Calculations on orthorhombic lithium tetraselenophosphate [Pmn2$_{1}$, No. 31] ((010) plane strained biaxially by -2.4%) with PBEsol (remark: doubtful) yield a hole eff. mass (directional harmonic avg.) of 1.215 mₑ.

With r2SCAN, we obtain for Ag3GeS4 [Pmn21] (+2% uniaxial strain along [001]) an average DOS within approximately ±0.4 eV of the Fermi level of 0.584 states/eV per atom, a strain-induced change in total energy of 1.601 meV per atom and a uniaxial stress (tension positive) of 1.189 GPa.